We ran r²SCAN on TbGa6 (space group P4/nbm, no. 125) and found that its R at λ = 450 nm is 66 %, its R at λ = 550 nm is 63 %, its R at λ = 633 nm is 65 % and its R at λ = 650 nm is 66 %.
When Pd6Au2BP (space group R-3) is calculated with r²SCAN, the R at λ = 450 nm is 52 %, the R at λ = 550 nm is 54 %, the R at λ = 633 nm is 55 % and the R at λ = 650 nm is 55 %.
We ran r²SCAN on PuAl3 (space group Pm-3m, no. 221) and found that its R at λ = 450 nm is 53 %, its R at λ = 550 nm is 55 %, its R at λ = 633 nm is 54 % and its R at λ = 650 nm is 54 %.
When CaZn2Ga2 (space group I4/mmm, no. 139) is calculated with r²SCAN, the R at λ = 450 nm is 54 %, the R at λ = 550 nm is 50 %, the R at λ = 633 nm is 45 % and the R at λ = 650 nm is 45 %.
We ran r²SCAN on Hf4BiAsP2 (space group P-6m2) and found that its R at λ = 450 nm is 45 %, its R at λ = 550 nm is 46 %, its R at λ = 633 nm is 47 % and its R at λ = 650 nm is 48 %.
When MgAu4 (space group I4/m, no. 87) is calculated with r²SCAN, the R at λ = 450 nm is 55 %, the R at λ = 550 nm is 68 %, the R at λ = 633 nm is 80 % and the R at λ = 650 nm is 81 %.
When VRe (space group Pm-3m) is calculated with r²SCAN, the R at λ = 450 nm is 55 %, the R at λ = 550 nm is 55 %, the R at λ = 633 nm is 53 % and the R at λ = 650 nm is 53 %.
When Ti3MnFe4 (space group P4/mmm, no. 123) is calculated with r²SCAN, the R at λ = 450 nm is 48 %, the R at λ = 550 nm is 48 %, the R at λ = 633 nm is 49 % and the R at λ = 650 nm is 49 %.
When hexagonal Mn3Sn (space group P63/mmc, no. 194) is calculated with r²SCAN, the R at λ = 450 nm is 46 %, the R at λ = 550 nm is 50 %, the R at λ = 633 nm is 54 % and the R at λ = 650 nm is 55 %.
When CsMn(CN)3 (space group Fm-3m) is calculated with r²SCAN, the R at λ = 450 nm is 11 %, the R at λ = 550 nm is 8 %, the R at λ = 633 nm is 5 % and the R at λ = 650 nm is 4 %.
We ran r²SCAN on Zn7Ga4Al (space group P-3m1, no. 164) and found that its R at λ = 450 nm is 86 %, its R at λ = 550 nm is 83 %, its R at λ = 633 nm is 86 % and its R at λ = 650 nm is 86 %.
When Zn4Ga (space group C2/m) is calculated with r²SCAN, the R at λ = 450 nm is 79 %, the R at λ = 550 nm is 77 %, the R at λ = 633 nm is 77 % and the R at λ = 650 nm is 77 %.
We ran r²SCAN on Sc3Zn2Ga (space group P-3m1, no. 164) and found that its R at λ = 450 nm is 50 %, its R at λ = 550 nm is 52 %, its R at λ = 633 nm is 55 % and its R at λ = 650 nm is 55 %.
We ran r²SCAN on Pt2Ag4Au5 (space group C2/m, no. 12) and found that its R at λ = 450 nm is 54 %, its R at λ = 550 nm is 63 %, its R at λ = 633 nm is 68 % and its R at λ = 650 nm is 69 %.
When Y3In5 (space group Cmmm, no. 65) is calculated with r²SCAN, the R at λ = 450 nm is 58 %, the R at λ = 550 nm is 57 %, the R at λ = 633 nm is 58 % and the R at λ = 650 nm is 59 %.
When MgRh2Bi4 (space group R-3m) is calculated with r2SCAN+rVV10, the R at λ = 450 nm is 53 %, the R at λ = 550 nm is 55 %, the R at λ = 633 nm is 62 % and the R at λ = 650 nm is 62 %.
We ran r²SCAN on SrIn2 (space group Imma, no. 74) and found that its R at λ = 450 nm is 63 %, its R at λ = 550 nm is 63 %, its R at λ = 633 nm is 59 % and its R at λ = 650 nm is 59 %.
We ran r²SCAN on AuP2 (space group C2/c, no. 15) and found that its R at λ = 450 nm is 46 %, its R at λ = 550 nm is 40 %, its R at λ = 633 nm is 33 % and its R at λ = 650 nm is 33 %.
We ran r2SCAN+rVV10 on Ni2BiS (space group Pmma, no. 51) and found that its R at λ = 450 nm is 39 %, its R at λ = 550 nm is 46 %, its R at λ = 633 nm is 45 % and its R at λ = 650 nm is 46 %.
We ran r²SCAN on Y2HfZrP4 (space group P2/m, no. 10) and found that its R at λ = 450 nm is 39 %, its R at λ = 550 nm is 32 %, its R at λ = 633 nm is 29 % and its R at λ = 650 nm is 29 %.
When CaAg5Zn7 (space group Imm2, no. 44) is calculated with r²SCAN, the R at λ = 450 nm is 74 %, the R at λ = 550 nm is 81 %, the R at λ = 633 nm is 86 % and the R at λ = 650 nm is 86 %.
When Y2Ni2Al (space group Immm, no. 71) is calculated with r²SCAN, the R at λ = 450 nm is 54 %, the R at λ = 550 nm is 55 %, the R at λ = 633 nm is 55 % and the R at λ = 650 nm is 56 %.
When HfZrPd2Ag2In2 (space group P-4m2, no. 115) is calculated with r²SCAN, the R at λ = 450 nm is 40 %, the R at λ = 550 nm is 38 %, the R at λ = 633 nm is 46 % and the R at λ = 650 nm is 48 %.
When platinum monogermanide (PtGe) (space group P63/mmc, no. 194) is calculated with r²SCAN, the R at λ = 450 nm is 61 %, the R at λ = 550 nm is 58 %, the R at λ = 633 nm is 58 % and the R at λ = 650 nm is 58 %.
When Ti4TaRh5 (space group P4/mmm, no. 123) is calculated with r²SCAN, the R at λ = 450 nm is 50 %, the R at λ = 550 nm is 53 %, the R at λ = 633 nm is 55 % and the R at λ = 650 nm is 55 %.
When V3Al2 (space group C2/c, no. 15) is calculated with r²SCAN, the R at λ = 450 nm is 55 %, the R at λ = 550 nm is 57 %, the R at λ = 633 nm is 58 % and the R at λ = 650 nm is 57 %.
When Ca2Pt3AuGa4 (space group P-4m2, no. 115) is calculated with r²SCAN, the R at λ = 450 nm is 62 %, the R at λ = 550 nm is 63 %, the R at λ = 633 nm is 70 % and the R at λ = 650 nm is 71 %.
When La2PdCu5 (space group Cmcm, no. 63) is calculated with r²SCAN, the R at λ = 450 nm is 50 %, the R at λ = 550 nm is 48 %, the R at λ = 633 nm is 58 % and the R at λ = 650 nm is 60 %.
When Y4Co7Si6 (space group Im-3m, no. 229) is calculated with r²SCAN, the R at λ = 450 nm is 44 %, the R at λ = 550 nm is 54 %, the R at λ = 633 nm is 59 % and the R at λ = 650 nm is 58 %.
When YPd4In (space group F-43m, no. 216) is calculated with r²SCAN, the R at λ = 450 nm is 50 %, the R at λ = 550 nm is 64 %, the R at λ = 633 nm is 56 % and the R at λ = 650 nm is 57 %.
When CoSeI (space group Pmmn) is calculated with r2SCAN+rVV10, the R at λ = 450 nm is 35 %, the R at λ = 550 nm is 39 %, the R at λ = 633 nm is 41 % and the R at λ = 650 nm is 41 %.
We ran r²SCAN on Pt2Sb (space group Aea2, no. 41) and found that its R at λ = 450 nm is 56 %, its R at λ = 550 nm is 58 %, its R at λ = 633 nm is 59 % and its R at λ = 650 nm is 59 %.